DFT results

[r2SCAN] KBC2O6(101) surface in C2: γ_surf = 0.51 J m-2